We ran r2SCAN on FeTe2 in Pa-3 and found that its states at the Fermi level is 0.46 per eV per atom. We ran r2SCAN on La5MgZn6 in Immm and found that its states at the Fermi level is 0.73 per eV per atom. We ran r2SCAN on PdAuBi2 in P-3m1 and found that its states at the Fermi level is 0.39 per eV per atom. When ThPo2Cl2 in C2/m is calculated with r²SCAN+rVV10, the states at the Fermi level is 0.21 per eV per atom.